DFT results

compound	symmetry	method	result
CaSn2Bi	P4/mmm	r²SCAN+rVV10	resistivity times mean free path along worst axis 11.7 ×10⁻¹⁶ Ω m²
La4In2C	I41/amd	r2SCAN meta-GGA	energy of formation -0.48 eV per atom
Rb2AgCaF6	P4/mmm	r2SCAN meta-GGA	energy of formation -2.88 eV per atom
Ir2InGa2	I4/mmm	r2SCAN meta-GGA	states at the Fermi level 0.21 per eV per atom
Pb2MgTeO6	Fm-3m	HSE06 hybrid DFT	calculated band gap 4.14 eV
Cs5SbO	Immm	HSE06 hybrid DFT	calculated band gap 0.95 eV
Li2MnSiSe4	Pmn21	r2SCAN meta-GGA	energy of formation -1.00 eV per atom
CeNiAs2	I4/mmm	r2SCAN meta-GGA	nearest neighbours (Ni–As) 2.37 Å; nearest neighbours (As–As) 2.85 Å; nearest neighbours (Ce–As) 3.05 Å